{"formula": "Dy2TeSe2", "sg": "#71", "xc": "HSE06", "remark": "4f levels left out", "calculated E_g^dir [eV]": 2.52, "calculated band-gap energy (incl. SOC) [eV]": 1.86}
{"formula": "ZnAlAsSe", "sg": "#31", "xc": "HSE06", "calculated E_g^dir [eV]": 2.55}